Compound & Space group & Functional & r2SCAN-calculated gap including spin-orbit effects [eV] \\
\hline
Li6BrCl5 & C2/m & r2SCAN+SOC & 6.71 \\
Pd2Te3 & Pmmn & r2SCAN+SOC & 0.31 \\